Task: estimate the PBEsol result for rhombohedral LaAgIn2 (space group R3m) (on the lattice of SrAgIn2).
Answer: DOS within ~0.2 eV of EF 0.727 states/eV per atom, mean Fermi velocity ⟨vF⟩ 3.426 10⁵ m/s, intraband plasma frequency ωp (isotropic average) 3.361 eV, unscreened plasma energy in the basal plane 3.580 eV, intraband plasma frequency ωp (E ∥ c) 2.873 eV and orientation-averaged ρλ product 18.52 10⁻¹⁶ Ω m²

Q: What does LDA give for cubic Zr6In2N (space group Fm-3m) (on the lattice of Ti6In2N)?
A: The DOS within ~0.2 eV of EF is 0.837 states/eV per atom.

Q: What does HSEsol give for PtPdAgMg (space group Pmmm) (remark: without LO-TO splitting)?
A: The highest Γ-point phonon frequency is 256 cm⁻¹.

Q: What does SCAN+rVV10 give for rhombohedral Ti3Co2PtGe3 (space group R32)?
A: The net magnetic moment μ is 0.26 μB/atom.

Task: estimate the LAK result for hexagonal Ta2Ru3VN6 (space group P-6m2).
Answer: calculated energy band gap 0.00 eV

Task: estimate the PBEsol result for monoclinic Li2PtO3 (space group C2/m) (remark: without LO-TO splitting).
Answer: highest Γ-point phonon frequency 594 cm⁻¹

Q: What does HSE06 give for tetragonal CsCaTlF4 (space group I4mm)?
A: The calculated energy band gap is 5.78 eV.

Q: What does DD-r2SCANH give for YHOSe (space group P21/m) (-4.5% biaxial strain in the (001) plane, other dimensions held)?
A: The calculated Eg (direct) is 4.180 eV.

Q: What does HSE06 give for NaCrTiS4 (space group Cm) (at 2.5 GPa)?
A: The largest atomic spin magnetic moment is 2.894 μ_B.

Task: estimate the PET-OMAD-S (machine-learned potential) result for orthorhombic Sc2InN3 (space group Immm) (+1% uniaxial strain along [100]).
Answer: strain-induced change in total energy 1.184 meV atom⁻¹ and σ (uniaxial, tension positive) 3.247 GPa

Q: What does r2SCAN+rVV10 give for Sn2PbGeSe2Te2 (space group Pm) (+0.8% biaxial strain in the (001) plane)?
A: The average volume per atom is 29.6 Å³/atom.

Q: What does DD-r2SCANH give for monoclinic ScO2 (space group C2/m)?
A: The calculated energy band gap is 6.15 eV.

Q: What does PBEsol give for monoclinic La2YLuO6 (space group P21/c)?
A: The static relative permittivity is 37.8.

Task: estimate the MACE-MPA-0 (machine-learned potential) result for Ba4Zn2Bi3P (space group Cm).
Answer: VRH shear modulus G 14.05 GPa, Young's modulus (Voigt–Reuss–Hill average) 36.70 GPa, Poisson's ratio (Hill) 0.306, longitudinal wave velocity of the polycrystalline aggregate 2.856 km/s, transverse elastic wave velocity in the polycrystal 1.511 km/s and Debye temperature ΘD from the average sound velocity 152.2 K

Task: estimate the PBEsol result for Mg3CdS4 (space group R-3m).
Answer: average volume per atom 18.0 Å³/atom

Q: What does r2SCAN+SOC give for tetragonal Ta2NbIr (space group P42/mmc)?
A: The calculated energy band gap is 0.00 eV.

Task: estimate the PBEsol0+SOC result for rhombohedral BaSrS2O8 (space group R-3) (at 15 GPa).
Answer: calculated energy band gap 9.57 eV

Q: What does PBEsol give for orthorhombic Hf2WTiSi4 (space group Pmm2)?
A: The DOS within ~0.2 eV of EF is 0.552 states/eV per atom, the VRH shear modulus G is 69.81 GPa, the Young's modulus (Voigt–Reuss–Hill average) is 182.0 GPa, the Poisson's ratio (Hill) is 0.304, the longitudinal wave velocity of the polycrystalline aggregate is 5.216 km/s and the transverse elastic wave velocity in the polycrystal is 2.769 km/s.

Task: estimate the r2SCAN result for NiIr3Co4 (space group C222).
Answer: net magnetic moment μ 1.20 μB/atom

Task: estimate the SCAN result for cubic MoRhCu4 (space group F-43m).
Answer: average volume per atom 12.3 Å³/atom

Q: What does PET-MAD-S 1.6 (machine-learned potential) give for tetragonal YHfSb (space group P4/nmm)?
A: The wavenumber of the lowest-lying optical phonon at the Brillouin zone centre (negative if imaginary) is 80.98 cm⁻¹.

Task: estimate the PBEsol result for orthorhombic Mn2OsSi (space group Pmmm) (-1.2% biaxial strain in the (100) plane) (remark: doubtful; without LO-TO splitting).
Answer: highest Γ-point phonon frequency 384 cm⁻¹

Task: estimate the r2SCAN result for rhombohedral CsRbSn2O3 (space group R-3m) (at 4.5 GPa).
Answer: average volume per atom 21.9 Å³/atom

Task: estimate the PBEsol+DMFT result for hexagonal Ru5Al3 (space group P-6m2).
Answer: maximum long-time d-shell magnetic moment in the paramagnetic phase 0.118 μ_B, instantaneous d-shell moment (maximum over sites) 1.591 μ_B and m*/m_band 1.157